{"compound": "Zr6CoRh5", "space_group": "Immm", "method": "r2SCAN meta-GGA", "mean Bader basin volume (Zr) [Å³]": 13.7, "mean Bader basin volume (Co) [Å³]": 17.4, "mean Bader basin volume (Rh) [Å³]": 22.2}
{"compound": "RbFeF3", "space_group": "Cmmm", "method": "r2SCAN+U shifted to the HSE06 gap", "onset of direct absorption at 1 per μm [eV]": 6.14, "calculated onset above band gap [eV]": 2.03, "onset of direct absorption at 10 per μm [eV]": 6.21, "direct absorption at 589 nm [per μm]": 0.00, "efficiency of an ideal solar cell 0.5 μm thick by direct absorption [%]": 0.0}
{"compound": "NiYLa", "space_group": "P21/m, monoclinic", "method": "r2SCAN meta-GGA", "volume [Å³/atom]": 26.9}
{"compound": "CoMgSrF6", "space_group": "P-31c, trigonal", "method": "r2SCAN+U", "site moments (Co) [μB]": 2.65}